Simulation summary

When TiNiCo4 [F-43m] is calculated with DFT-r2SCAN (remark: doubtful), the E$_{f}$ is -0.11 eV/atom.

When LiThNSe [R-3m, rhombohedral] is calculated with optPBE-vdW, the mean atomic volume is 19.4 Å3/atom.

We ran DFT-r2SCAN on Mg5SSeTe3 [R3m] (-0.8% uniaxial strain along [0001]) (remark: without LO-TO splitting) and found that its highest-frequency Γ mode without LO–TO splitting is 373 cm^-1.

We ran DFT-PBEsol on LaYO$_{2}$H$_{2}$ [P-4m2, tetragonal] (2:2 superlattice) and found that its mean atomic volume is 13.3 Å3/atom.